Calculations on a substrate-free ZrO2 film with a thickness of 5 cation layers, cut parallel to the (111) plane of the polar Pca21 crystal (P along c, adsorption of 2 OH⁻ on the P+ surface and 2 H⁺ on the P− surface per 46 Å²) with LDA on r2SCAN+rVV10 geometries (remark: not checked against measurements) yield a relative energy of the parent bulk polymorph, referenced to bulk monoclinic P21/c of 40.1 meV per cation.